Simulation summary

[harmonic transition-state theory on r2SCAN+rVV10//rev-vdW-DF2] reaction Mo((CH3)3CN)2(N(CH3)2)2* → Mo((CH3)3CN)2(CH3NCH2)(N(CH3)2)* + H* on Mo(110) precovered with 9.1 NH per nm², 1.75 nm² cell (remark: the same calculation in rev-vdW-DF2 missed its lab check on clean surfaces' barriers; it may split as it lands; the layer rearranges into a higher form than its reference, and a lower one may exist; may be too fast, as any rise to the separated fragments isn't counted): log10 of the forward rate constant in s⁻¹ at 200 °C = 2.4, log10 of the forward rate constant in s⁻¹ at 300 °C = 3.0, log10 of the forward rate constant in s⁻¹ at 400 °C = 3.4
[harmonic transition-state theory on rev-vdW-DF2] reaction Ru(C6H6)(chd)* → Ru(chd)* + C6H6* on Ru(0001) precovered with 1.3 chd per nm², 1.59 nm² cell, chd: 1,3-cyclohexadiene (remark: this method missed its lab check on clean surfaces' barriers; the search may have missed a lower arrangement of the layer; the path may rise further; only an estimate, as no saddle converged; may be too fast, as any rise to the separated fragments isn't counted): log10 of the forward rate constant in s⁻¹ at 200 °C = 3.6, log10 of the forward rate constant in s⁻¹ at 300 °C = 5.2, log10 of the forward rate constant in s⁻¹ at 400 °C = 6.3